Simulation summary

Compound	System	Method	Remark	Result
a shorted capacitor of monoclinic (P21/c) ZrO2 (001) between RuAl(110) electrodes	8 cation planes thick, clamped to the polar phase's lattice, twofold axis a along the polar phase's long axis, CsCl-type RuAl strained to fit the film, abrupt single-domain model, at the wider of its two interfaces	r²SCAN+rVV10	not checked against measurements	areal density of contacts from the film's Zr to the electrode's Ru 13.8 per nm²; shortest length of contacts from the film's Zr to the electrode's Ru 2.65 Å; mean length of contacts from the film's Zr to the electrode's Ru 3.16 Å; areal density of contacts from the film's Zr to the electrode's Al 8.8 per nm²; shortest length of contacts from the film's Zr to the electrode's Al 2.89 Å; mean length of contacts from the film's Zr to the electrode's Al 3.13 Å
ferroelectric o-phase (Pca21) Hf0.5Zr0.5O2 (001) layer between two grounded W (110) contacts	8 cation planes thick, ordered alloy, bcc W strained to fit the film, abrupt single-domain model, polarization counted from cubic fluorite, with Ru in place of the metal of the electrode's first plane at its top interface, polarized toward the top interface, at the interface that the polarization points toward	r²SCAN+rVV10	not checked against measurements; an electrode reconstructed	areal density of contacts from the film's Zr to the electrode's Ru 15.1 per nm²; shortest length of contacts from the film's Zr to the electrode's Ru 2.73 Å; mean length of contacts from the film's Zr to the electrode's Ru 3.16 Å